Within DFT (r2SCAN), MgCuGe (space group I4/mmm) is found to have an interband imaginary permittivity ε″ at 0.5 eV of 35, an interband imaginary permittivity ε″ at 0.75 eV of 77, an interband imaginary permittivity ε″ at 1 eV of 31, an interband imaginary permittivity ε″ at 1.25 eV of 16, an interband imaginary permittivity ε″ at 1.5 eV of 12 and an interband imaginary permittivity ε″ at 2 eV of 12.

CaMgAg2Ga2 (space group P-3m1) was studied in DFT (r2SCAN), where its interband imaginary permittivity ε″ at 0.5 eV equals 46, its interband imaginary permittivity ε″ at 0.75 eV equals 37, its interband imaginary permittivity ε″ at 1 eV equals 28, its interband imaginary permittivity ε″ at 1.25 eV equals 19, its interband imaginary permittivity ε″ at 1.5 eV equals 22 and its interband imaginary permittivity ε″ at 2 eV equals 11.

In2H2Te2SO11 (space group C2/c) was studied in r2SCAN+rVV10, where its density of states effective mass for electrons equals 1.0 m_0, its effective conduction band density of states (300 K) equals 2.6e+19 cm⁻³, its CB1–CB2 separation equals 0.24 eV, its hole eff. mass equals 5.5 m_0, its m*_DOS,h equals 5.2 m_0 and its effective DOS Nv (T = 300 K) equals 2.9e+20 cm⁻³.

Within r2SCAN+rVV10, C11H12Cl3N2O2PS (space group P-1) is found to have an average QTAIM charge of C of 0.10 e, an average QTAIM charge of H of 0.12 e, an average QTAIM charge of P of 3.44 e, an average QTAIM charge of O of -1.53 e, an average QTAIM charge of N of -1.32 e and an average QTAIM charge of S of 0.35 e.

LaMg5In7 (space group Imm2) was studied in DFT (r2SCAN), where its reflectance (λ = 450 nm) equals 75 %, its reflectance (λ = 550 nm) equals 75 %, its reflectance (λ = 633 nm) equals 74 % and its reflectance (λ = 650 nm) equals 74 %.

Within r2SCAN+rVV10, Y4As3Te (space group P63/mmc) is found to have a real part of the dielectric function at 633 nm of 8.7 and an optical dielectric constant (imaginary part, 633 nm) of 6.0.

La7GeBi2N2 (space group I4/mmm) was studied in r2SCAN+rVV10, where its DOS(EF) (with SOC) equals 0.76 per eV per atom.

Within DFT (r2SCAN), Sc7Mg5 (space group Cm) is found to have a C44 of 27.3 GPa, a C55 of 21.2 GPa, a C66 of 25.4 GPa, a C15 of -0.8 GPa, a C25 of 0.0 GPa and a C35 of -0.1 GPa.

C16H12BrN3S (space group P-1) was studied in hybrid DFT (HSE06), where its calculated bandgap equals 1.6 eV.

Within r2SCAN+rVV10, Cs2HgOH (space group P21/m) is found to have a number of electrons in occupied 5p states per Cs atom of 5.9, an EF-referenced center of mass of the occupied Cs 5p partial DOS of -10.41 eV, a number of electrons in occupied 5d states per Hg atom of 10, an EF-referenced center of mass of the occupied Hg 5d partial DOS of -7.83 eV, a number of electrons in occupied 2p states per O atom of 5.2 and an EF-referenced center of mass of the occupied O 2p partial DOS of -4.49 eV.

Within DFT (r2SCAN), Sr6N3H2Br (space group P-3m1) is found to have an average QTAIM charge of Sr of 1.41 e, an average QTAIM charge of N of -2.00 e, an average QTAIM charge of H of -0.80 e and an average QTAIM charge of Br of -0.84 e.

Within r2SCAN shifted to the HSE06 gap, Li4Pu3AsS8 (space group R-3m) is found to have a zero-frequency electronic refractive index of 2.63, an optical dielectric constant of 6.90, an optical constant n at 589 nm of 2.96, a birefringence Δn at long wavelengths of 0.298, a birefringence at a wavelength of 589 nm of 0.510 and an E_onset (direct absorption, α = 1/μm) of 2.25 eV.

chalcopyrite CdGeP2 (space group I-42d) was studied in hybrid DFT (HSE06), where its calculated bandgap equals 1.7 eV. Experiment gives CdGeP2 (I-42d) a band gap of 1.8 eV.

Y3Zr2TaN6 (space group C2/m) was studied in DFT (r2SCAN), where its resistivity–mean free path product along the worst axis equals 13.2 ×10⁻¹⁶ Ω m².

Li6Fe2O7 (space group P-1) was studied in r2SCAN+U, where its E_hull equals 0.0 meV per atom and its crystal density equals 3.25 g/cc.

Co2Ni3 (space group I4/mmm) was studied in DFT (r2SCAN), where its ⟨V_Bader⟩(Co) equals 10.4 Å^3 and its ⟨V_Bader⟩(Ni) equals 10.7 Å^3.